PBEsol, on the structure from r2SCAN+rVV10 run on TlPb₂Cl₇ (space group C2/m) finished: electronic part of the relative permittivity from the PBEsol functional = 4.74